Within DFT (r2SCAN), the (11-22) facet of Ta2Mn3Ir (space group P63/mmc) is found to have a surface energy γ of 2.55 J/m².
Within DFT (r2SCAN), the (121) facet of CaAu2 (space group Imma) is found to have a surface energy γ of 0.71 J/m².
The (001) facet of La7YCu16O32 (space group C2) was studied in DFT (r2SCAN) (remark: may be polar), where its surface energy γ equals 1.20 J/m².
The (331) surface of Cu2ZrIn (space group Fm-3m) was studied in DFT (r2SCAN), where its surface energy γ equals 1.62 J/m².
The (221) surface of Gd3GaO6 (space group Cmc21) was studied in DFT (r2SCAN) (remark: may be polar), where its surface energy γ equals 1.19 J/m².
The (102) facet of LaPt2Ge2 (space group P21/c) was studied in DFT (r2SCAN), where its surface energy γ equals 1.22 J/m².
Within r2SCAN+rVV10, the (110) surface of PbSn3Te4 (space group Pm-3m) is found to have a surface energy γ of 0.40 J/m².
The (001) surface of SrPbO3 (space group P-1) was studied in DFT (r2SCAN), where its surface energy γ equals 0.71 J/m².
The (102) surface of Y2InGaGe (space group Pmc21) was studied in DFT (r2SCAN), where its surface energy γ equals 1.11 J/m².
Within DFT (r2SCAN), the (11-20) facet of K2BaMg(PO4)2 (space group P-3m1) is found to have a surface energy γ of 0.80 J/m².
Within DFT (r2SCAN), the (011) facet of W3B (space group Cmcm) is found to have a surface energy γ of 3.30 J/m².
The (111) facet of gamma′-Pt3Al was studied in DFT (r2SCAN), where its surface energy γ equals 1.78 J/m².
The (111) facet of Ti3Pd2 (space group P4/mmm) was studied in DFT (r2SCAN), where its surface energy γ equals 1.92 J/m².
The (111) facet of SbB3O6 (space group C2) was studied in DFT (r2SCAN), where its surface energy γ equals 0.62 J/m².
Within DFT (PBEsol), the (001) facet of Ta3Pd2 (space group I4/mmm) is found to have a surface energy γ of 1.96 J/m².
Within DFT (r2SCAN), the (010) facet of Zr3TiN4 (space group Cmmm) is found to have a surface energy γ of 1.55 J/m².